Calculated properties

Q: What does hybrid DFT (HSE06) give for the vacancy-vacancy pair (Va_Si–Va_Si) in c-Si (charge -1, spin 1/2, about Cs symmetry, nucleus: Si with 4 Si at 2.35 to 2.37 Å, 8.86 Å from the atom with the most spin, mean of 2 alike) (remark: the ground state is unsure; may not be the lowest state of this charge; may be spin-contaminated; not the lowest state that a search found)?
A: The net spin on the atom (in its Voronoi cell) is -0.031 electrons, the net s spin on the atom (in its PAW sphere) is -0.003 electrons, the net p spin on the atom (in its PAW sphere) is -0.011 electrons and the net d spin on the atom (in its PAW sphere) is -0.001 electrons.